Simulation summary

| Crystal | System | Method | Remark | Bader charge of the Hf atom [e] | Total Bader charge of the ligands [e] | Outward displacement of the Hf atom [Å] | Length of the Hf atom's shortest bond to the surface [Å] | Number of the Hf atom's remaining bonds to the surface |
|---|---|---|---|---|---|---|---|---|
| fluorinated m-HfO2(-111) with 18.3 F/nm² | top Hf atom (originally bonded to 6 F; already out on the surface, 6.3 Å from its lattice site) carrying 3 C2H5 (the surface has 3 F fewer), in a rebuilt form of the surface, 1.31 nm² cell | r2SCAN+rVV10 | the surface has many rebuilt forms, and lower ones may exist; the surface is metastable, as it has a lower form | 2.43 | -1.57 | 0.08 | 2.25 | 3 |